DFT results

hexagonal La2O3 (P-3m1), Cu on La's site, charge -1, spin 1/2, about Cs symmetry, nucleus: Cu with 4 O at 1.93 to 2.12 Å and 2 La at 3.20 Å, part of the defect and with the most spin / HSE06 (remark: transition-metal guests' couplings missed their lab check; the orbital term is left out, and may be large) / axial hyperfine parameter b of copper-63 (A∥ = a_iso + 2b) -264 MHz